DFT results

Calculations on SiGe$_{3}$N$_{4}$O$_{2}$ [P1] with DFT (PBE) yield an isotropic shear modulus μ (Hill approximation) of 66.88 GPa, an isotropic Young's modulus in the Voigt–Reuss–Hill (VRH) scheme of 161.1 GPa, an ω$_{max}$(Γ) of the simulation cell of 952.5 cm^-1, an alloy formation enthalpy from the Cmc21 parent compounds Si$_{2}$N$_{2}$O and Ge$_{2}$N$_{2}$O of 2.455 meV per atom, a Poisson's ratio (Voigt–Reuss–Hill average) of 0.205 and a polycrystalline longitudinal elastic wave velocity v$_{l}$ of 6.672 km/s.
With DFT (PBE), we obtain for neutral Lu$_{\mathrm{i}}$ in LuSc$_{2}$F$_{9}$ [Cmmm] (24-site supercell) a net spin magnetisation per cell of 1 μB and a largest atomic spin magnetic moment of 0.198 μB.
With PBE+D3(BJ), we obtain for the (100) surface of β-Ga2O3 [C2/m] (5.9 Å film) a VBM depth below vacuum of 6.95 eV.
With DFT (PBE), we obtain for the (100) InBi surface [P4/nmm] (7.4 Å thick) (remark: doubtful) a density of electronic states g(E) within roughly 0.2 eV on either side of the Fermi level of 0.599 states/eV per atom.
Calculations on neutral Va$_{\mathrm{Sb}}$ (site 4 of 4) in B$_{4}$AlNSb$_{4}$ [Cm] (relative to the pure elements, supercell of 30 atoms) with DFT (PBEsol) yield a ΔE$_{f}$ of 4.75 eV.
Calculations on Fe$_{2}$CoPd [P4/mmm] with DFT (PBEsol) yield a magnetic moment of 1.91 μB/atom.
With DFT (r2SCAN), we obtain for Cl$_{\mathrm{Se}}$ in Sn$_{3}$SeTe$_{2}$ [P-3m1] (substituted fraction x = 1/4) (remark: doubtful: the moment doesn't fit the electron count, so bands are partly filled on this k-mesh) a net spin magnetisation per cell of 0.555 μB and a largest atomic spin magnetic moment of 0.035 μB.
With rVV10, we obtain for Bi$_{\mathrm{Te}}$ in MoSeTe [P-6m2] (substituted fraction x = 1/8) a substitution energy E$_{sub}$ of 1.22 eV.
With HSE06@PBE, we obtain for CdZnS$_{2}$ [P3m1] a computed E$_{g}$^dir of 2.391 eV.
Calculations on the (110) Ga$_{2}$SeS surface [Pmn2$_{1}$] (10.4 Å thick) with PBEsol+D3(BJ) yield a VBM depth below vacuum of 5.58 eV.
With DFT (r2SCAN), we obtain for Se$_{\mathrm{Sb}}$ (site 3 of 5) in Ga$_{4}$AlSb$_{5}$ [Cm] (substituted fraction x = 1/15) (remark: doubtful: it includes the strain energy of another functional's geometry) a substitution energy E$_{sub}$ of 0.10 eV.
Calculations on C$_{\mathrm{N}}$ (site 1 of 2) in TaNbN [P31m] (substituted fraction x = 1/9) with DFT (PBEsol) yield a substitution energy E$_{sub}$ of 1.22 eV.
With HSE06@PBE, we obtain for the (100) LaSi$_{2}$TaO$_{8}$ surface [I-4m2] (3.4 Å thick) a VBM depth below vacuum of 7.94 eV.
With DFT (PBE), we obtain for ReTiMo$_{2}$Te$_{8}$ [Pmm2] a density of electronic states g(E) within roughly 0.4 eV on either side of the Fermi level of 0.592 states/eV per atom, a spin polarisation of the electronic states near the Fermi level of 1.72 % and a largest atomic spin magnetic moment of 0.152 μB.
Calculations on P substituting for As in rock-salt YAs [Fm-3m] (1 in 16) with DFT (PBEsol) yield a substitution energy E$_{sub}$ of -0.15 eV.
Calculations on a sheet of FeNiS2 with DFT-LDA yield a magnetic moment of 0.29 μB/atom.